Computed values

An In atom (bonded to 5 O; 3.73 Å from the defect) at interstitial H (charge -1; as a hydroxyl; nearest metals In at 2.3 Å, In at 2.4 Å, In at 2.7 Å, In at 2.9 Å and In at 2.9 Å) in a-In-Ga-O (cation ratio In:Ga = 3:1) was studied in DFT (r2SCAN) (remark: not checked against measurements; a learned potential made the glass; metals trap two of the electrons, and in HSE06 such forms are almost never as stable as charge +1; without the cell's charged background, about 0.2 eV higher per unit of positive charge; with the core hole its sign may differ), where its initial-state In 1s binding-energy shift (relative to its element's mean in the defect-free film) equals -0.51 eV and its initial-state In 1s binding-energy shift (relative to the same atom without the defect) equals -0.18 eV.

the SnF3-OSi(OH)3 + OH⁻ reaction in water (Sn–O bond breaking, Sn silicate cluster model) (hydrolysis reaction, 3 additional explicit waters, etchant concentration 1 mol/L) was studied in B3LYP-D4/C-PCM (remark: this method missed its lab check; the metal has fewer neighbors than in many solids, so may react far more easily than its film; the metal may hold too few waters; ωB97M-V's barriers on metals are below measured ones; forms with a further bridge, which can be much lower, were left out), where its Gibbs energy rise at 25 °C (between the two points that set ωB97M-V's barrier) equals 52.4 kJ/mol.

MoCl5(ads) → MoCl4(ads) + Cl(ads) on Mo(321) at a CO precoverage of 7.2 nm⁻² (surface cell area 1.11 nm²) was studied in r2SCAN+rVV10//rev-vdW-DF2 (remark: the same calculation in rev-vdW-DF2 missed its lab check on clean surfaces' barriers; the layer rearranges into a higher form than its reference, and a lower one may exist; any barrier to entering the layer is left out), where its energy of the transition state relative to the gas-phase reactant equals -4.48 eV.

Within PBEsol ΔSCF on r2SCAN+rVV10 geometries, an O atom (bonded to O and Ga of the surface; accepting an H bond from O) of reacted atomic O (turned into HO2 (with OH from the slab, on Ga)) on OH-terminated β-Ga2O3(010) with 5.8 terminal and 5.8 bridging hydroxyls per nm² (0.73 nm⁻² coverage) (remark: not checked against measurements; other products may be lower; less sure, as electrons probably drifted into a level that the hole pulls down) is found to have a core-level O 1s binding-energy shift (relative to O bonded to 2 H in gaseous H2O) of -2.46 eV.

Within CCSD(T)//ωB97X-D3(BJ), the reaction InCl2(NC4H8)(g) + e⁻ → InCl(NC4H8)⁺(g, loosely bound complex) + Cl(g) + 2e⁻ (ligand: pyrrolidino) (remark: not checked against measurements) is found to have a thermochemical threshold energy at 0 K of 8.57 eV.

Within optB88-vdW//rev-vdW-DF2, the reaction SiH2I2* → SiHI2* + H* on Si-terminated Mo5Si3(110) (remark: the same calculation in rev-vdW-DF2 missed its lab check; it probably has a faster way to split; further bonds break past the saddle) is found to have an activation barrier from the adsorbed reactant of 0.89 eV and an energy of the transition state relative to the gas-phase reactant of -1.10 eV.

Within harmonic transition-state theory on r2SCAN+rVV10//rev-vdW-DF2, the step CH3CH(CH3)OH* → CH3CH(CH3)O* + H* on COD-precovered Ru(0001) (1.3 COD/nm²) (1.59 nm² cell, cod: 1,5-cyclooctadiene) (remark: the same calculation in rev-vdW-DF2 missed its lab check on clean surfaces' barriers; any barrier to entering the layer is left out; may be too fast, as any rise to the separated fragments isn't counted) is found to have a log10 of the reaction probability per collision from the gas (300 °C, if the layer doesn't block it) of -0.1.

Within r2SCAN+rVV10, antipolar o-ZrO2 (Pbca) with 3.12% of cation sites occupied by Ge and 3.12% by Ti (σ = 0, single SQS configuration, Zr30GeTiO64) is found to have a volume per cation site of 33.28 Å³.

the transition state for the gas-phase protolysis reaction GaFI2 + HI → GaI3 + HF (on the singlet potential energy surface) was studied in ωB97X-D3(BJ), where its magnitude of the imaginary frequency equals 579 cm-1 and its total Hirshfeld charge on the first reactant's atoms equals -0.15 e.

Within harmonic transition-state theory on r2SCAN+rVV10//rev-vdW-DF2, the elementary step Rh(cyclo[C(CH2)CHCHCHCH])(ads) → Rh(ads) + cyclo[C(CH2)CHCHCHCH](ads) on the Rh(211) surface (remark: the same calculation in rev-vdW-DF2 missed its lab check on barriers; an adsorbate's ring lies on the surface, and has nearly left its metal; the slab's lower magnetic state isn't used) is found to have a log10 of the forward rate constant in s⁻¹ (200 °C) of 7.7, a log10 of the forward rate constant in s⁻¹ (300 °C) of 8.6 and a log10 of the forward rate constant in s⁻¹ (400 °C) of 9.3.

Within LAK ΔSCF on r2SCAN geometries, a Ga atom (with a share of the trapped electrons; neighbours O at 1.85, 1.87 and 1.89 Å; nearest metal Ga at 2.39 Å; 3.36 Å from the defect) at interstitial H (charge -1; as a hydroxyl; nearest metals Ga at 2.3 Å, Ga at 2.5 Å, Ga at 2.6 Å, Zn at 2.7 Å and Ga at 2.9 Å) in amorphous Ga-Zn oxide (Ga:Zn = 5:1) (remark: not checked against measurements; a learned potential made the glass; metals trap two of the electrons; without the cell's charged background, about 0.2 eV higher per unit of positive charge) is found to have a core-level Ga 2p binding-energy shift (relative to its element's mean in the defect-free film) of -0.45 eV.

the aqueous cleavage of the Si-N bond of Si(NHSiH3)(NH2)2-NHSiH3 (a cluster model of silicon nitride) by HF with HCl (3 further explicit waters, etchant at 1 mol/L, its parts already together, associative path) was studied in ωB97M-V/C-PCM//B3LYP-D4 (remark: this method missed its lab check; probably overstates the barrier, as another protonated group would leave first; ωB97M-V's Si-N barriers are far below those from measured etch rates), where its Gibbs energy barrier at 25 °C (largest rise from the reactants or any minimum reached first) equals 52.7 kJ/mol and its log10 of the Eyring rate per bond in s⁻¹ (25 °C, 1 mol/L of preassociated etchant) equals 3.6.

An In atom (with a share of the trapped electrons; neighbours O at 2.12, 2.37, 2.39, 2.40 and 2.50 Å; nearest metal Zn at 2.70 Å; 2.66 Å from the defect) at interstitial H (charge -1; as a hydroxyl; nearest metals Zn at 2.5 Å, Zn at 2.5 Å, In at 2.7 Å, Ga at 2.7 Å and Zn at 3.2 Å) in amorphous In-Ga-Zn-O (In:Ga:Zn = 2:1:3) was studied in DFT (r2SCAN) (remark: a learned potential made the glass; it may ionize in a larger cell; metals trap two of the electrons, and in HSE06 such forms are almost never as stable as charge +1), where its gain of s electrons in the atom's sphere (relative to the same atom without the defect) equals 0.15.

Within RPBE, cubic RuSi [Pm-3m, cubic] (under uniaxial strain perpendicular to (110), in-plane lattice parameters fixed) (remark: not checked against measurements; in r2SCAN an instability sets in before the peak) is found to have an ideal strength in uniaxial strain (first peak of the true stress) of 32.5 GPa and an engineering tensile strain at the peak stress of 21 %.

Within DFT (r2SCAN), a defect pair of a substitutional N atom and H at an interstitial site in cubic C [Fd-3m, cubic] (net spin moment: 1 μB for charge +1, 0 μB for charge 0) (remark: such energies were too low in their lab check) is found to have a vertical emission energy if radiative (electron capture at charge +1) of 3.32 eV, a vertical photoionization energy (electron release from charge 0) of 4.36 eV and a vertical photoionization energy (hole release from charge +1) of 1.04 eV.

A Hg atom occupying a Ge lattice site in rutile GeO2 [P42/mnm, tetragonal] (charge -1, spin 1/2, about D2h symmetry, nucleus: Ge with 6 O at 1.86 to 1.91 Å, 5.77 Å from the atom with the most spin, mean of 2 alike) was studied in r2SCAN on HSE06 geometries (remark: the isotropic part lacks core polarization), where its isotropic ⁷³Ge hyperfine coupling a equals 0.67 MHz and its axial ⁷³Ge hyperfine coupling b (A∥ = a + 2b) equals -0.03 MHz.